Simulation summary

HSE06 run on Y3Pd12Bi (space group P4/mmm), neutral Y interstitial, 32-atom cell finished: density of states within about 0.4 eV of the Fermi energy = 0.209 states/eV per atom
r2SCAN run on CoMnO₄ (space group C2/m), two-dimensional crystal, 2 layers finished: maximum spin magnetic moment on a single atom = 2.677 μB
optPBE-vdW run on AgNi₃C (space group Pm3̄m) finished: magnetic moment = 0.13 μB/atom
r2SCAN run on ZnRh, (110)-cut slab, about 10 Å thick, with Ni for the outermost Rh finished: work function Φ = 4.49 eV
r2SCAN+rVV10 run on HgCdMg₂Te₄ (space group I4̄), neutral interstitial tellurium, 32-atom cell, from the pure elements (remark: doubtful: it includes the strain energy of another functional's geometry) finished: defect formation energy = 1.61 eV
PBEsol run on MgCdZn2TeSe3 (space group Pm) finished: formation enthalpy = -0.65 eV/atom
PBEsol run on TiVCN (space group R3m), oxygen replacing nitrogen (next to 6 Ti), 1 in 8 finished: substitution energy = -1.61 eV
HSE12s run on Mo₆NbTa₅(001) surface (space group Immm), 13.5 Å film finished: computed energy gap = 0.00 eV
HSE06 run on PdCu4In (space group F-43m), neutral Pd-on-In antisite, 24-atom cell finished: density of states within about 0.4 eV of the Fermi energy = 0.284 states/eV per atom
r2SCAN+SOC run on AcBr₂I (space group Cmcm) finished: directionally averaged hole effective mass (harmonic mean) = 0.735 mₑ
r2SCAN+D3(BJ) run on selenious anhydride (space group Pmc2₁), aluminum replacing selenium (site 2 of 2), 1 in 8 (remark: doubtful) finished: computed maximum gap around the Fermi energy = 1.981 eV
r2SCAN run on NbCu2 (space group P6/mmm), (11-20) surface, 8.5 Å film finished: work function Φ = 4.78 eV
HSE06 run on Y2SnC (space group P63/mmc), (11-20) surface, 3.6 Å film (remark: doubtful) finished: computed energy gap = 0.62 eV
LDA run on Zn₂IrTa (space group I4̄m2), neutral tantalum-on-iridium antisite, 32-atom cell, from the pure elements (remark: doubtful: it includes the strain energy of another functional's geometry) finished: defect formation energy = 2.87 eV
r2SCAN+rVV10 run on Cu₈Pt₂Rh(001) surface (space group C2/m), 11.1 Å film finished: density of states within about 0.2 eV of the Fermi energy = 0.464 states/eV per atom
HSE06 run on GaB2P3 (space group Imm2), (100) surface, 6.7 Å film finished: computed minimum direct band gap = 1.312 eV
LDA run on AgRbO₂(100) surface (space group Cmcm), 9.3 Å film (remark: doubtful: it includes the strain energy of another functional's geometry) finished: surface formation energy = 0.25 J m-2
mBEEF run on NaRb₂As (space group P6₃/mmc), tellurium replacing arsenic, 1 in 8 (remark: doubtful: it includes the strain energy of another functional's geometry) finished: substitution energy = -1.07 eV
PBEsol run on RhTi₂C (space group R3̄m) finished: incompressibility = 211 GPa
HSE06 run on In₂ScN₃(010) surface (space group Immm), 7.0 Å film finished: electron affinity (EA) = 3.05 eV
r2SCAN run on RuMoV₂ (space group P4/mmm), neutral vacancy on the vanadium sublattice, 32-atom cell finished: density of states within about 0.4 eV of the Fermi energy = 0.630 states/eV per atom
PBEsol run on ZrScTe(101) surface (space group P4/nmm), 10.9 Å film finished: surface formation energy = 1.60 J m-2
r2SCAN run on GaZnMn₂(110) surface (space group Fm3̄m), 4.1 Å film (remark: doubtful) finished: spin polarization near the Fermi level = -54.06 %
PBEsol run on FeMnCaGe₂(100) surface (space group I4̄m2), 3.9 Å film finished: nearest-neighbor distance averaged over all atoms = 2.497 Å, slab thickness between the outermost nuclei = 2.937 Å, shortest nearest-neighbor distance = 2.318 Å